| Crystal | Theory | Remark | Result |
|---|---|---|---|
| SiH3N(CH3)2_ads on molybdenum (110) | rev-vdW-DF2 | some starts fell apart, so it may be short-lived | nearest-neighbour N_ads–Mo_surf distance 2.31 Å; nearest-neighbour Si_ads–Mo_surf distance 2.55 Å; nearest-neighbour H_ads–Mo_surf distance 1.82 Å; d(C–N) in the adsorbate 1.48 Å; d(N–Si) in the adsorbate 1.86 Å; maximum Si-H bond length within the adsorbate 1.72 Å |
| CH3N on Mo/N-terminated β-Mo2N(001) | rev-vdW-DF2 | - | nearest-neighbour N_ads–Mo_surf distance 2.24 Å; d(C–H) in the adsorbate 1.10 Å; d(C–N) in the adsorbate 1.48 Å |